Computed values

Task: estimate the r²SCAN+rVV10 result for a full inhibitor layer of CF3C2H4SH (bound by CF3C2H4SH → C3H4SF3* + ½ H2) on clean (110) surface of tungsten (6.1 molecules per nm² in a 1.48 nm² surface cell) (remark: its electronic state is in doubt).
Answer: diameter of the widest opening once the most weakly held molecule is removed 2.8 Å, fraction of the surface covered by the molecules' van der Waals spheres 1, diameter of the widest opening 0.0 Å and mean height of the molecules' top atoms above the surface 7.0 Å

Q: What does r²SCAN+rVV10 give for a full inhibitor layer of butylsilane (bound by SiH3(nBu) → SiC4H11* + ½ H2) on clean (111) surface of copper (6.1 molecules per nm² in a 1.48 nm² surface cell) (remark: a denser layer of further products may form)?
A: The diameter of the widest opening once the most weakly held molecule is removed is 2.9 Å, the fraction of the surface covered by the molecules' van der Waals spheres is 1, the diameter of the widest opening is 0.0 Å and the mean height of the molecules' top atoms above the surface is 8.2 Å.

Q: What does r²SCAN+rVV10 give for a full inhibitor layer of (diethylamino)trimethylsilane (bound by SiMe3(NEt2) + H* → SiC3H9* + C4H11N) on a-SiO2 with a surface OH coverage of 4.1 per nm² (2.8 molecules per nm² in a 1.45 nm² surface cell) (remark: one patch of a glass that a learned potential made; the slab has a lower form)?
A: The diameter of the widest opening once the most weakly held molecule is removed is 5.1 Å, the fraction of the surface covered by the molecules' van der Waals spheres is 0.79, the diameter of the widest opening is 3.2 Å and the mean height of the molecules' top atoms above the surface is 3.1 Å.

Q: What does r²SCAN+rVV10 give for a full inhibitor layer of 1,2,4-triazole (bound by triazole → C2H3N3*) on bare Mo(110) (1.54 nm² cell, 2.6 molecules per nm²)?
A: The diameter of the widest opening once the most weakly held molecule is removed is 5.6 Å, the fraction of the surface covered by the molecules' van der Waals spheres is 0.70, the diameter of the widest opening is 2.4 Å and the mean height of the molecules' top atoms above the surface is 2.8 Å.

Q: What does r²SCAN+rVV10 give for a full inhibitor layer of pivalic acid (bound by tBuCOOH → C5H9O2* + ½ H2) on bare Ru(0001) (1.57 nm² cell, 3.8 molecules per nm²)?
A: The diameter of the widest opening once the most weakly held molecule is removed is 3.4 Å, the fraction of the surface covered by the molecules' van der Waals spheres is 0.93, the diameter of the widest opening is 3.1 Å and the mean height of the molecules' top atoms above the surface is 5.9 Å.

Task: estimate the r²SCAN+rVV10 result for a full inhibitor layer of 1,2,4-triazole (bound by triazole + OH* → C2H2N3* + H2O) on a-HfO2 with a surface OH coverage of 6.7 per nm² (4.2 molecules per nm² in a 1.19 nm² surface cell) (remark: one patch of a glass that a learned potential made).
Answer: diameter of the widest opening once the most weakly held molecule is removed 2.9 Å, fraction of the surface covered by the molecules' van der Waals spheres 0.83, diameter of the widest opening 1.8 Å and mean height of the molecules' top atoms above the surface 1.7 Å

Task: estimate the r²SCAN+rVV10 result for a full inhibitor layer of pivalic acid (bound by tBuCOOH + OH* → C5H9O2* + H2O) on a-Al2O3 with a surface OH coverage of 7.2 per nm² (3.6 molecules per nm² in a 1.11 nm² surface cell) (remark: one patch of a glass that a learned potential made; the slab has a lower form).
Answer: diameter of the widest opening once the most weakly held molecule is removed 4.2 Å, fraction of the surface covered by the molecules' van der Waals spheres 0.96, diameter of the widest opening 0.8 Å and mean height of the molecules' top atoms above the surface 3.6 Å

Q: What does r²SCAN+rVV10 give for a full inhibitor layer of butanoic acid (bound by nPrCOOH → C4H7O2* + ½ H2) on pristine TiN(100) (5.6 molecules per nm² in a 1.78 nm² surface cell) (remark: its electronic state is in doubt)?
A: The diameter of the widest opening once the most weakly held molecule is removed is 0.8 Å, the fraction of the surface covered by the molecules' van der Waals spheres is 0.98, the diameter of the widest opening is 0.8 Å and the mean height of the molecules' top atoms above the surface is 6.8 Å.